Simulation summary

cubic diamond (C), arsenic interstitial, charge +2, 1 unpaired electron | HSE (remark: from a small supercell, whose images affect the defect strongly) | d(As–C) to the closest C atom: 1.74 Å | spring constant for stretching between arsenic and the closest carbon atom: 33.3 eV/Å² | 2nd shortest As-C interatomic distance around As: 1.75 Å | radial As–C force constant k$_{r}$ (2nd closest neighbouring C atom): 31.3 eV/Å² | 3rd shortest As–C interatomic distance: 1.76 Å | As–C stretching force constant for the 3rd nearest C atom: 28.7 eV/Å²